First-principles data

Within revTPSS, Ti4Si5Ge3 (Cm) (remark: doubtful: it includes the strain energy of another functional's geometry) is found to have an E_f of -0.65 eV atom⁻¹.

Within OFR2, PtNi4In (P-6m2) (remark: doubtful: it includes the strain energy of another functional's geometry) is found to have an E_f of 0.03 eV atom⁻¹.

intermetallic FeNiCo16 (C2/m) was studied in DFT-HSE06 (remark: doubtful: it includes the strain energy of another functional's geometry), where its E_f equals -0.19 eV atom⁻¹.

Within rVV10, C7H5N (Pc) is found to have an E_f of 0.10 eV atom⁻¹.

the titanium niobium telluride Ti2NbTe4 (C2/m) was studied in DFT-r2SCAN (remark: doubtful: it includes the strain energy of another functional's geometry), where its E_f equals -0.67 eV atom⁻¹.

Within DFT-r2SCAN, intermetallic TaIrCu4 (F-43m) is found to have an E_f of -0.17 eV atom⁻¹.

the cesium sodium vanadium oxide CsNa2VO4 (I-42m) was studied in DFT-r2SCAN, where its E_f equals -2.31 eV atom⁻¹.

intermetallic MnIr2Al4 (R-3m) was studied in DFT (LDA), where its E_f equals -0.68 eV atom⁻¹.